Formula  Symmetry  Method  Density of states within about 0.4 eV of the Fermi level [states/eV per atom]
rhombohedral MoB2  -  PBE  0.288
trigonal TaSiC2  P3m1, trigonal  r2SCAN  0.221